the reaction Ru(cod)(CO)3* → Ru(CO)3* + cod* on Ru(0001) precovered with 7.5 CO per nm² (1.59 nm² cell, cod: 1,5-cyclooctadiene) was studied in rev-vdW-DF2 (remark: this method missed its lab check on clean surfaces' barriers; only an estimate, as no saddle converged), where its apparent activation barrier, referenced to the gas-phase reactant equals -1.09 eV and its TS energy shift, covered minus clean surface, gas-referenced equals 0.82 eV.
the reaction chd* → cyclo[CH2CHCHCHCHCH]* + H* on Mo(110) precovered with 1.1 PhMe per nm² (1.75 nm² cell, chd: 1,3-cyclohexadiene) was studied in optB88-vdW//rev-vdW-DF2 (remark: the same calculation in rev-vdW-DF2 missed its lab check on clean surfaces' barriers; any barrier to entering the layer is left out), where its apparent activation barrier, referenced to the gas-phase reactant equals -2.12 eV.
Within r2SCAN+rVV10//rev-vdW-DF2, the elementary step CH3CH2OH* → CH2CH2OH* + H* on EtCp-covered Ir(111) (1.9 EtCp nm⁻²) (supercell area of 1.61 nm²) (remark: the same calculation in rev-vdW-DF2 missed its lab check on clean surfaces' barriers; any barrier to entering the layer is left out) is found to have an apparent activation barrier, referenced to the gas-phase reactant of -0.03 eV.